First-principles data

With r2SCAN+rVV10, we obtain for Zn(0001) on top of CaZrO₃(001) (orthorhombic perovskite structure) (remark: this method failed a lab check: a work of adhesion's change between two substrates) a Young's contact angle of 84 degrees.
Calculations on Pt₃Sn(111) on top of ZnO(10−10) (wurtzite structure) with r2SCAN+rVV10 (remark: this method failed a lab check: a work of adhesion's change between two substrates) yield a Young's contact angle of 82 degrees.
With r2SCAN+rVV10, we obtain for TiN(001) on top of Mo-terminated Mo₃Si(110) (A15 structure) a Young's contact angle of 47 degrees.
Calculations on Zn(0001) on top of LaB₆(111) (calcium hexaboride structure) with r2SCAN+rVV10 (remark: the work of adhesion missed its lab check) yield a Young's contact angle of 0 degrees.
With r2SCAN+rVV10, we obtain for NiAl(110) on top of TaN-terminated Ta₂N(−12−11) (ε-Fe2N structure) a Young's contact angle of 47 degrees.